[r2SCAN meta-GGA] LaNbC2 in P63/mmc: volume = 15.1 A^3/atom